Computed values

At the DFT-r2SCAN level, an O atom (bonded to 1 In and 2 Ga; 3.25 Å from the defect) at an O vacancy holding one H (charge -1; as H on metal; the missing O was bonded to 2 In and 1 Ga; nearest metals In at 1.6 Å, In at 2.0 Å, In at 2.9 Å, In at 3.5 Å and Ga at 3.5 Å) in low-density a-InGaZnO4 model with ρ = 5.24 g·cm⁻³ (remark: such values missed their lab check; a learned potential made the glass; metals trap two of the electrons, and in HSE06 such forms are almost never as stable as charge +1) shows a quadrupole coupling C_Q of ¹⁷O of 5.31 MHz and a field-gradient asymmetry η of 0.19.